Calculated properties

Crystal	Symmetry	System	Method	Remark	Result
gaseous Cr(acac)	-	name: (acetylacetonato)chromium	binary-encounter-Bethe (BEB) theory on Hartree-Fock orbitals with an ωB97M-V threshold	not checked against measurements; Hartree-Fock's electronic state may differ from DFT's	total electron impact ionisation cross-section at 50 eV 15.4 Å²; total electron impact ionisation cross-section at 70 eV 16.6 Å²; total electron impact ionisation cross-section at 100 eV 16.5 Å²; total electron impact ionisation cross-section at 200 eV 13.7 Å²; total electron impact ionisation cross-section at 500 eV 8.35 Å²; total electron impact ionisation cross-section at 1000 eV 5.16 Å²
gas-phase dissociative ionization e⁻ + Mg(NMe2)(OH) → Mg(NMe2) + OH⁺ + 2 e⁻	-	-	CCSD(T)//ωB97X-D3(BJ)	not checked against measurements	0 K thermochemical threshold energy 17.67 eV
gas-phase reaction InMe2(nBu) → InMe2 + nBu	-	-	PBE0-D3(BJ)	not checked against measurements	ΔH_diss(298 K) of the bond 237.5 kJ/mol; ΔS of reaction at T = 298 K and p = 1 bar 183 J/(mol K)
the gas-phase dissociation SiFBrI2⁺ → SiFI2 + Br⁺	-	-	ωB97M-V//ωB97X-D3(BJ)	not checked against measurements	fragmentation energy at 0 K 5.94 eV
baddeleyite-type hafnium dioxide	-	tellurium replacing oxygen, on the O site with 4 Hf neighbours at a mean 2.20 Å, net spin 1 μB at charge +3 and 0 μB at charge +2, in a metastable form at charge +2	DD-r²SCAN	it has rearranged away from the named sites; one charge is never the lowest (negative U); the host also self-traps holes; such barriers missed their lab check, and real ones can be far lower	classical hole-capture energy barrier from the crossing of the configuration-coordinate curves, initial charge +2 0.78 eV; Marcus activation energy for hole capture by the defect in charge state +2 0.43 eV
amorphous Si3N4 with 4.3 NH2 and 4.3 NH per 100 Å² of surface	-	reaction Ru(tmm)(CO)3 → Ru(tmm)(CO)2* + CO (Ru(tmm)(CO)3 = tricarbonyl(trimethylenemethane)ruthenium) at a full inhibitor layer of butyltrihydroxysilane (bound by Si(nBu)(OH)3 + NH2* → SiC4H11O3* + NH3; 3.4 per nm²), less one molecule per cell,, 1.16 nm² cell, gas at 10 Pa	transition-state theory on rev-vdW-DF2//r²SCAN+rVV10	not checked against measurements; its edge-sharing tetrahedra may be unusually reactive; one patch of a glass that a learned potential made; the reference layer relaxed to a lower form; the slab has a lower form; with estimated vibrations	log10(k/s⁻¹) from the adsorbed state at 250 °C -8.3
*CH3CHCO + *O → *CH2CHCO + *OH on Co(0001)	-	-	r²SCAN+rVV10//rev-vdW-DF2	not checked against measurements	surface reaction energy ΔE, each adsorbate in its own cell -0.37 eV
orthorhombic dinickel silicide (Ni2Si)	Pnma, #62	neutral missing nickel atom, the lowest of the inequivalent Ni sites, removed Ni referred to the pure element	PBEsol on rescaled r²SCAN geometries	not checked against measurements	formation energy E_f 1.28 eV